First-principles data

When Pt(CH3)2(cod) + Si2Cl6 → Pt(SiCl3)(CH3)(cod) + SiCl3CH3 (silylation, gas phase) (cod: 1,5-cyclooctadiene) is calculated with transition-state theory with Eckart tunneling on ωB97M-V//ωB97X-D3(BJ) (remark: not checked against measurements; part of the path wasn't followed, so the barrier may be higher), the log10 per-collision reaction probability (HPL, 100 °C) is -24.8, the log10 per-collision reaction probability (HPL, 200 °C) is -21.1, the log10 per-collision reaction probability (HPL, 300 °C) is -18.7 and the log10 per-collision reaction probability (HPL, 400 °C) is -16.9.
When the gas-phase protolysis Cu(hfac)(cod) + HI → Cu(cod)I + Hhfac (Hhfac: hexafluoroacetylacetone (enol), cod: 1,5-cyclooctadiene, hfac: hexafluoroacetylacetonate) is calculated with transition-state theory with Eckart tunneling on ωB97M-V//ωB97X-D3(BJ) (remark: this method missed its lab check on rates), the log10 per-collision reaction probability (HPL, 100 °C) is -5.7, the log10 per-collision reaction probability (HPL, 200 °C) is -5.4, the log10 per-collision reaction probability (HPL, 300 °C) is -5.2 and the log10 per-collision reaction probability (HPL, 400 °C) is -5.1.
We ran transition-state theory with Eckart tunneling on ωB97M-V//ωB97X-D3(BJ) on the gas-phase reaction Hf(MeCp)2(CH3)2 + Si(OH)2(OSiH3)2 → Hf(OSi(OH)(OSiH3)2)(MeCp)2(CH3) + CH4 (second reactant: a molecular model of a geminal silanol; surface modeled: silica) (remark: not checked against measurements; overstated, as the saddle lies below the reactants) and found that its log10 per-collision reaction probability (HPL, 100 °C) is -8.8, its log10 per-collision reaction probability (HPL, 200 °C) is -8.9, its log10 per-collision reaction probability (HPL, 300 °C) is -8.9 and its log10 per-collision reaction probability (HPL, 400 °C) is -8.9.
We ran transition-state theory with Eckart tunneling on ωB97M-V//ωB97X-D3(BJ) on the gas-phase ligand exchange Ni(acac)2 + SiH3N(CH3)2 → Ni(N(CH3)2)(acac) + SiH3OC(CH3)(CHC(CH3)(O)) (acac: acetylacetonate) (remark: not checked against measurements; a ground state's spin is unsure; a far lower saddle may exist) and found that its log10 per-collision reaction probability (HPL, 100 °C) is -16.7, its log10 per-collision reaction probability (HPL, 200 °C) is -13.3, its log10 per-collision reaction probability (HPL, 300 °C) is -12.0 and its log10 per-collision reaction probability (HPL, 400 °C) is -11.4.